cubic Nb3Ge(110) on a sillenite Bi12SiO20(110) substrate / r²SCAN+rVV10 / shortest distance across 1.89 Å / interface dipole -0.437 eV
P4/mbm Mo3B2(100) on Pa-3 MgSe2(110) / r²SCAN+rVV10 / shortest distance across 2.13 Å / interface dipole -0.126 eV